{"compound": "BiLuO4", "space_group": "P21/c", "system": "under uniaxial strain of +0.5% in the [001] direction", "method": "GGA-PBEsol", "volume per atom [Å^3/atom]": 13}
{"compound": "HfLi2SSe2", "space_group": "C2/m", "method": "r²SCAN", "volume per atom [Å^3/atom]": 21}